DFT results

1. RhPdZnAl (space group P4mm), (1 1 0) slab, 6.4 Å thick film: DFT-LDA (remark: doubtful: it includes the strain energy of another functional's geometry) surface energy 1.87 J/m²